Calculations on NiAgCu2 [I-4m2] with r2SCAN (remark: without LO-TO splitting) yield a highest Γ-point phonon frequency of 242 1/cm.

With HSE06, we obtain for ordered Ba0.5Ca0.5Si2 [C2221] a density of states within about 0.4 eV of the Fermi energy of 0.112 states/eV per atom, an arithmetic mean of the Voigt and Reuss shear moduli of 34.77 GPa, an E_Hill of 88.07 GPa, a highest zone-center phonon frequency of the computed cell of 435.7 1/cm, a ΔE_mix vs. P4332 BaSi2 and P4332 CaSi2 of 6.909 meV per atom and a ν (Hill average) of 0.266.

Calculations on ZnPb5Se6 [C2/m] (cell parameters taken from CdPb5Se6) with r2SCAN yield a calculated band gap of 1.1 eV.

With PBEsol, we obtain for La2InCuSi2 [P-6m2] a C33 of 97.74 GPa, a C44 of 52.84 GPa, an intraband plasma frequency ω_p (isotropic average) of 2.953 eV, a basal-plane Drude plasma energy ħω_p of 3.427 eV, a ρ × λ (directional average) of 19.51 10⁻¹⁶ Ω m² and a basal-plane ρλ of 14.87 10⁻¹⁶ Ω m².